We ran transition-state theory on r2SCAN+rVV10 (no better than guessing on published processes) on the initial uptake of Mo(CO)6 after the inhibitor butyltrihydroxysilane (100 Pa; a full layer wherever it stays) on bare W(110) vs. amorphous Si3N4, NH2 and NH densities 4.3 and 4.3 nm⁻² (under 10 Pa of precursor) (remark: this method missed its lab check on sticking probabilities; first steps on ideal surfaces, not a film's selectivity; one patch of a glass that a learned potential made; the slab has a lower form; this approach missed its lab check on selectivity; uptake on Si3N4 is rough; uptake on W(110) may be too low) and found that its log10 of the W(110)/Si3N4 uptake rate ratio at 150 °C is -34.5, its log10 of the W(110)/Si3N4 uptake rate ratio at 250 °C is -28.3 and its log10 of the W(110)/Si3N4 uptake rate ratio at 350 °C is -24.1.